Computed values

Compound; Case; Method; Remark; Result
an O vacancy with added H near the interface of amorphous HfO2 on amorphous SiO2 (model 2); 1.0 Å into the amorphous HfO2 from interface 1; HISS; "one site in one model; a lower structure may be missing; the passivant doesn't stay bonded at the defect; a nearby site is lower; a lower state of another sort isn't counted; its depth differs with its charge; not checked against measurements"; E_reaction (passivation, H2 reservoir) at EF = E_midgap of amorphous HfO2, negative for exothermic -0.78 eV
Si vacancy with added 2 H near the interface of pseudomorphic Si0.75Ge0.25 on Si(001); 3.4 Å from interface 1 on the Si0.75Ge0.25 side; r2SCAN meta-GGA; "one site in one model; not checked against measurements"; ΔE(passivation) with H2 molecules as the source or sink of atoms, for εF at midgap in Si0.75Ge0.25 (negative values exothermic) -1.13 eV
Ge vacancy with added 4 H near the interface of pseudomorphic Si0.5Ge0.5 on Si(001); 3.5 Å from interface 1 on the Si0.5Ge0.5 side; r2SCAN meta-GGA; "one site in one model; not checked against measurements"; ΔE(passivation) with H2 molecules as the source or sink of atoms, for εF at midgap in Si0.5Ge0.5 (negative values exothermic) -1.62 eV
C on O's site with added H near the interface of amorphous HfO2 on amorphous InGaZnO4; 3.1 Å into the amorphous InGaZnO4 from interface 1; HISS; "one site in one model; includes a wider rearrangement of the stack; an unsure charge correction; the passivant doesn't stay bonded at the defect; its depth differs with its charge; not checked against measurements"; E_reaction (passivation, H2 reservoir) at EF = E_midgap of amorphous InGaZnO4, negative for exothermic -2.52 eV
amorphous Al2O3/bixbyite In2O3(001) heterostructure containing a near-interface C_O center with extra H; in bixbyite In2O3, 6.2 Å from interface 1; r2SCAN meta-GGA; "one site in one model; includes a wider rearrangement of the stack; an unsure charge correction; its depth differs with its charge; the passivant doesn't stay bonded at the defect; not checked against measurements"; energy change on passivation, with atoms drawn from or returned to molecular H2 and the Fermi energy at the bandgap center of bixbyite-phase In2O3 (negative if energy is released) -0.24 eV
near-interface V_Ga-H defect in an Al2SiO5/GaN(0001) stack; depth 3.5 Å in the GaN, Ga-polar (0001) face against Al2SiO5, interface 1; HISS; "one site in one model; the defect moves or rebonds away from this site; includes a wider rearrangement of the stack; not checked against measurements"; ΔE(passivation) with H2 molecules as the source or sink of atoms, for εF at midgap in GaN (negative values exothermic) -1.96 eV
SiO2 on Si0.5Ge0.5(001) with the in-plane lattice parameter of the Si0.5Ge0.5 fixed to that of Si; Si dangling bond (backed by two Si and one Ge, a model of the Pb1 centre) with added H near the interface, 1.0 Å from interface 1 on the Si0.5Ge0.5 side; r2SCAN meta-GGA; "one site in one model; a lower structure may be missing; the same calculation in HSE06 missed its lab check"; ΔE(passivation) with H2 molecules as the source or sink of atoms, for εF at midgap in Si0.5Ge0.5 (negative values exothermic) -0.99 eV
V_As + H near the Al2O3/In0.5Ga0.5As(001) interface with cation termination; distance into In0.5Ga0.5As from interface 1: 2.0 Å (upper cation-terminated (001) face of In0.5Ga0.5As, Al2O3 overlayer); r2SCAN meta-GGA; "one site in one model; includes a wider rearrangement of the stack; not checked against measurements"; ΔE(passivation) with H2 molecules as the source or sink of atoms, for εF at midgap in In0.5Ga0.5As (negative values exothermic) 0.03 eV
Fe on Ga's site with added H near the interface of Al2O3 on GaN(0001); depth 3.4 Å in the GaN, Ga-polar (0001) face against Al2O3, interface 1; HSE06 hybrid DFT; "one site in one model; not checked against measurements"; ΔE(passivation) with H2 molecules as the source or sink of atoms, for εF at midgap in GaN (negative values exothermic) 0.42 eV
O vacancy with added 2 H near the interface of SiO2 on Si0.75Ge0.25(001) strained to Si; 0.3 Å from interface 1 on the Si0.75Ge0.25 side; r2SCAN meta-GGA; "one site in one model; not checked against measurements"; ΔE(passivation) with H2 molecules as the source or sink of atoms, for εF at midgap in Si0.75Ge0.25 (negative values exothermic) -0.44 eV
O vacancy decorated with 2 H atoms in the interfacial region of HfO2/SiO2 on Si0.75Ge0.25(001) strained to Si; in amorphous SiO2, 1.3 Å from interface 1, where SiO2 meets the top (001) surface of Si0.75Ge0.25; HISS; "one site in one model; not checked against measurements"; ΔE(passivation) with H2 molecules as the source or sink of atoms, for εF at midgap in Si0.75Ge0.25 (negative values exothermic) -1.85 eV
interfacial N dangling bond backed by two Si and one Ga, with H added, in Si3N4 on the polar faces of GaN; amorphous Si3N4 on GaN(0001) (Ga face), interface no. 1, 1.1 Å from the interface into the Si3N4; HISS; "one site in one model; a lower structure may be missing; not checked against measurements"; ΔE(passivation) with H2 molecules as the source or sink of atoms, for εF at midgap in GaN (negative values exothermic) -1.96 eV